DFT results

With DFT (PBEsol), we obtain for the (001) tetragonal NbPt8 surface (#139) (5.9 Å thick layer) a DOS within ~0.2 eV of EF of 0.968 states/eV per atom. Calculations on tetragonal Ni8Sb (#139) with HSE12s yield a DOS within ~0.2 eV of EF of 0.360 states/eV per atom, a spin polarization near the Fermi level of -38.27 % and a highest spin moment of any atom of 0.901 μ_B. With OFR2, we obtain for tetragonal CuDyOSe (#129) (remark: not the ground state) a DOS within ~0.2 eV of EF of 0.984 states/eV per atom, a spin polarization near the Fermi level of -89.99 % and a highest spin moment of any atom of 4.711 μ_B. Calculations on trigonal Au3BiIn3Sb2 (#156) with HSE06 hybrid DFT (remark: doubtful) yield a DOS within ~0.2 eV of EF of 0.337 states/eV per atom. Calculations on NiCu3Al3 (R3m) with DFT-LDA yield a DOS within ~0.2 eV of EF of 0.334 states/eV per atom. With DFT (PBEsol), we obtain for the (100) monoclinic Ag2AlCo3 surface (#12) (4.1 Å thick layer) a DOS within ~0.2 eV of EF of 1.356 states/eV per atom, a spin polarization near the Fermi level of -72.56 % and a highest spin moment of any atom of 1.704 μ_B. Calculations on rhombohedral NiPd2Sc4Zn (#166) with HSE06 hybrid DFT yield a DOS within ~0.2 eV of EF of 0.583 states/eV per atom. Calculations on hexagonal C2SeSnV4 (#187) with HISS yield a DOS within ~0.2 eV of EF of 0.349 states/eV per atom. With r2SCAN meta-GGA, we obtain for the (001) tetragonal La4Se5Y surface (#87) (11.9 Å thick layer) (remark: doubtful) a DOS within ~0.2 eV of EF of 0.577 states/eV per atom. With r2SCAN meta-GGA, we obtain for the (110) MnP-type tungsten monophosphide surface (7.0 Å thick layer) a DOS within ~0.2 eV of EF of 0.449 states/eV per atom. Calculations on the (001) orthorhombic In6YZr5 surface (#71) (13.4 Å thick layer) with DFT (PBEsol) yield a DOS within ~0.2 eV of EF of 0.865 states/eV per atom. With HSE06 hybrid DFT, we obtain for the (110) tetragonal TiW4 surface (#87) (19.9 Å thick layer) a DOS within ~0.2 eV of EF of 0.609 states/eV per atom. With HSE06 hybrid DFT, we obtain for the (100) tetragonal O4Sr2Ta surface (#139) (10.0 Å thick layer) a DOS within ~0.2 eV of EF of 0.277 states/eV per atom. With HSE06 hybrid DFT, we obtain for the (11-20) surface of Rb4PtAs2 (R-3m) (5.8 Å film) a DOS within ~0.2 eV of EF of 0.625 states/eV per atom. Calculations on the (110) tetragonal MoRu3Si2 surface (#123) (8.1 Å thick layer) with r2SCAN meta-GGA yield a DOS within ~0.2 eV of EF of 0.497 states/eV per atom. Calculations on the (001) orthorhombic Mo5Nb6Pt surface (#71) (13.5 Å thick layer) with r2SCAN meta-GGA yield a DOS within ~0.2 eV of EF of 0.745 states/eV per atom.